First-principles data

Task: estimate the HSE06 result for the (100) surface plane of GaCsBr$_{4}$ in Pnma (6.1 Å slab).
Answer: E$_{surf}$ 0.0 J/m^2

Q: What does HSE06 give for the (001) surface plane of FeB-type ZrGe (8.1 Å slab)?
A: The work function φ is 3.8 eV.

Task: estimate the rVV10 result for Ga4TeSeS2 in Pm.
Answer: atomic volume 26 Å³ per atom

Q: What does HSE06+D3 give for a sheet of HgPtCl6 in C2/m (3 layers)?
A: The E$_{vac}$ − E$_{CBM}$ is 5.1 eV.

Q: What does r2SCAN give for a neutral Li-site vacancy (V$_\text{Li}$) in AlLiK$_{2}$H$_{6}$ in Fm$\bar{3}$m (40-site supercell, all Δμ = 0 relative to the elemental phases)?
A: The ΔE$_{f}$ is 3.1 eV.

Task: estimate the PBEsol result for Au substituting for Ru in Ti2Ru in P4/mmm (1 in 8).
Answer: DOS within ~0.4 eV of E$_{F}$ 0.895 states/eV per atom

Q: What does r2SCAN give for the (100) surface of ScZr2Co in Pnma (15.4 Å film)?
A: The average nearest-neighbour interatomic distance is 2.495 Å, the geometric slab thickness excluding atomic radii is 14.29 Å and the min. internuclear distance is 2.369 Å.

Task: estimate the r2SCAN-L result for In$_{3}$Ti$_{5}$ in P6$_{3}$/mcm.
Answer: DOS within ~0.4 eV of E$_{F}$ 1.167 states/eV per atom

Task: estimate the r2SCAN+D3(BJ) result for Hf$_{2}$TaS$_{4}$TeSe in Cm.
Answer: formation energy from the elements -1.3 eV/atom

Task: estimate the PET-OMat-S (machine-learned potential) result for CoAg2Cu in R3m.
Answer: stiffness matrix element C44 28.73 GPa, Poisson's ratio (Hill) 0.359, longitudinal wave velocity of the polycrystalline aggregate 4.162 km/s, polycrystalline transverse sound velocity 1.954 km/s and Debye temperature from elastic wave velocities 267.2 K

Q: What does HSE06 give for the (001) surface of InSn in Pmmn (6.7 Å film)?
A: The DOS within ~0.2 eV of E$_{F}$ is 0.323 states/eV per atom.

Q: What does r2SCAN give for Ga on the Zn site (Ga$_\text{Zn}$) in Cr$_{3}$Zn$_{2}$O$_{8}$ in C2/m (1/4 substitution)?
A: The DOS within ~0.4 eV of E$_{F}$ is 0.278 states/eV per atom, the spin polarization P close to the Fermi level is 100 %, the net spin magnetization integrated over the cell is 13 μ_B and the maximum local spin moment is 2.034 μ_B.

Task: estimate the r2SCAN result for Te on the Br site (Te$_\text{Br}$) in RbBrCl$_{2}$ in R$\bar{3}$m (1/12 substitution).
Answer: a-axis length 6.052 Å, unit-cell edge length c 11.71 Å, avg. dopant–NN distance (2 neighbors) 2.565 Å and lattice volume change on a per-atom basis 0.733 %

Q: What does PBEsol give for ZnAu$_{4}$Ge in Fddd (remark: without LO-TO splitting)?
A: The top zone-centre optical mode is 187 1/cm.

Q: What does PBEsol give for In on the Pd site (In$_\text{Pd}$) (11-fold site) in GaPd$_{6}$Ca$_{2}$ in C2/m (1/24 substitution)?
A: The substitutional energy is -0.3 eV.

Q: What does vdW-DF give for a neutral Ir-site vacancy (V$_\text{Ir}$) in Ir$_{2}$BaBP in I4mm (25-site supercell, all Δμ = 0 relative to the elemental phases) (remark: doubtful: it includes the strain energy of another functional's geometry)?
A: The ΔE$_{f}$ is 1.8 eV.